{"formula": "CuScO2", "sg": "P4/mmm", "xc": "optB88-vdW", "remark": "doubtful: it includes the strain energy of another functional's geometry", "enthalpy of formation [eV/atom]": -2.1}
{"formula": "L12 PtNi3", "xc": "DFT (LDA)", "net magnetic moment μ [μB per atom]": 0.5, "expt.": "saturation moment per atom = 0.415 μB (Cu3Au type, 0 K, ordered state)"}